Simulation summary

wurtzite GaN in P63mc, interstitial Au, charge 0, spin 1/2, about C1 symmetry, nucleus: Ga with 4 N at 1.93 to 1.95 Å, 4.92 Å from the atom with the most spin by DD-PBE0 on HSE06 geometries -> e²qQ/h for ⁶⁹Ga 2.72 MHz, atomic spin population (Voronoi partitioning) 0.011 electrons
monoclinic gallia, C–Ti defect pair (C_O–Ti_Ga), charge 0, spin 1/2, on the Ga site with 6 O at a mean 2.00 Å and the O site with 3 Ga at a mean 1.87 Å, about Cs symmetry, nucleus: Ga with 3 O at 1.86 to 1.89 Å and 1 C at 1.89 Å, 1.89 Å from the atom with the most spin, mean of 2 alike by PBEsol on HSE06 geometries (remark: this charge is never the stable one) -> e²qQ/h for ⁶⁹Ga -29.3 MHz, atomic spin population (Voronoi partitioning) 0.008 electrons